When cubic YRhTe in F-43m, #216 (start: r²SCAN) is calculated with GW (G0W0@r2SCAN), the calculated band gap is 0.75 eV.